Calculated properties

- Sm2NiMnO6 [P21/c]: r²SCAN+U B/G ratio 2.13, P-wave velocity V_P 6.33 km s⁻¹, v_t 3.40 km s⁻¹, average sound speed v_avg 3.80 km s⁻¹, θ_D 505 K, lower limit of lattice thermal conductivity 1.5 W/(m·K)
- Ge2 Hf1 Sc1 [Amm2]: DFT-r2SCAN (remark: metallic, and in good metals electrons carry most of the heat) B/G ratio 1.79, P-wave velocity V_P 4.94 km s⁻¹, v_t 2.79 km s⁻¹, average sound speed v_avg 3.11 km s⁻¹, θ_D 350 K, lower limit of lattice thermal conductivity 0.84 W/(m·K)
- Ag2 Au1 Mg2 Sc2 Zn1 [P4̄m2]: DFT-r2SCAN (remark: metallic, and in good metals electrons carry most of the heat) B/G ratio 2.33, P-wave velocity V_P 4.37 km s⁻¹, v_t 2.28 km s⁻¹, average sound speed v_avg 2.55 km s⁻¹, θ_D 288 K, lower limit of lattice thermal conductivity 0.71 W/(m·K)
- Ga5 Mn1 Sc2 [I4/mmm]: DFT-r2SCAN (remark: metallic, and in good metals electrons carry most of the heat) B/G ratio 1.40, P-wave velocity V_P 5.26 km s⁻¹, v_t 3.18 km s⁻¹, average sound speed v_avg 3.52 km s⁻¹, θ_D 408 K, lower limit of lattice thermal conductivity 0.98 W/(m·K)